Computed values

Calculations on Ag2PdBr6 (#162) with HSE yield a calculated band gap of 0.55 eV.
Calculations on Ni2Ge (Pnma) (no spin) with r²SCAN yield a shear modulus of 48 GPa and a Young's modulus of 133 GPa.
Calculations on Ca2BCN (#8) with HSE yield a calculated minimum vertical gap between the valence and conduction bands of 2.46 eV.
With HSE, we obtain for LiPrTiO4 (P4/nmm) (remark: 4f levels left out) a calculated minimum vertical gap between the valence and conduction bands of 4.16 eV.
With GGA-PBE, we obtain for ScSi (#221) a crystal density of 3.31 g/cc, a cohesion energy of 4.75 eV per atom and an electronic DOS g(EF) of 1.22 per eV per atom. Experimentally, ScSi (Cmcm) has a density of 3.363 g/cm³ (X-ray).
With r2SCAN+D4, we obtain for SbTeCl (#156) a calculated band gap of 1.26 eV.
With r2SCAN+rVV10, we obtain for Ge2OsI6 (#12) a formation energy per atom of -0.13 eV per atom.
With r2SCAN+rVV10, we obtain for Ca7Sb3ON (#65) a crystal density of 3.86 g/cc, an E_hull (compound itself excluded from the hull) of 6 meV per atom and a cohesion energy of 4.27 eV per atom.
Calculations on Ag2Cr3(P2S6)S4 (#5) with r2SCAN+rVV10 yield a formation energy per atom of -0.53 eV per atom.
With r²SCAN, we obtain for GdPd6Tl (Fm-3m) a formation energy per atom of -0.53 eV per atom.
With rev-vdW-DF2, we obtain for InSI (P3m1) a crystal density of 4.70 g/cc and an E_hull (compound itself excluded from the hull) of 61 meV per atom. Experimentally, InSI (tetragonal) has a density of 4.11 g/cm³ (experimental density, not X-ray).
With r²SCAN, we obtain for BaCo2Zn2B (#123) a crystal density of 6.67 g/cc, an E_hull (compound itself excluded from the hull) of 181 meV per atom, a cohesion energy of 3.46 eV per atom and an electronic DOS g(EF) of 0.37 per eV per atom.